First-principles data

Task: estimate the PBE0-D3(BJ)//ωB97X-D3(BJ) result for the gas-phase dissociative electron attachment e⁻ + Nb(tBu)F4 → Nb(tBu)F3 + F⁻ (remark: not checked against measurements).
Answer: E$_{th}$ (thermochemical, 0 K) 1.98 eV

Q: What does CCSD(T)//PBE0-D3(BJ) give for the gas-phase reaction CH2CCHNCH2 → CH2CCH + CH2N (remark: not checked against measurements)?
A: The enthalpy change for the reaction at 298 K is 266.1 kJ/mol.

Q: What does r2SCAN+rVV10 give for diamond(100)-(2×1), with one H on each dimer atom, after replacing 11.9 H per nm² by Cl (surface unit cell of 1.01 nm²)?
A: The avg. Bader partial charge, added Cl on 1 C is -0.20 e and the mean bonded Cl-C interatomic distance, added Cl attached to 1 C is 1.767 Å.

Q: What does DFT-r2SCAN give for Ge on Al's site next to Hf on Al's site in wurtzite AlN (P63mc) (charge -2) (remark: such values missed their lab check)?
A: The N 1s E$_B$(defective) − E$_B$(pristine) in the initial-state picture for an atom 4.2 Å from the defect centre is -1.37 eV and the N 1s E$_B$(defective) − E$_B$(pristine) in the initial-state picture for an atom 4.3 Å from the defect centre is -1.37 eV.